{"compound": "Zr3TiSb2As2", "space_group": "P3m1, no. 156", "system": "Ta dopant on a Zr site (site 2 of 3), substitution level 1/12", "method": "PBEsol", "substitution energy E_sub [eV]": 1.86}
{"compound": "Be2PN3", "space_group": "Cmc2_1, no. 36", "system": "As dopant on a N site (next to 3 Be and 1 P), substitution level 1/18", "method": "HSE06", "remark": "doubtful: two programs disagree under PBEsol", "substitution energy E_sub [eV]": 6.58}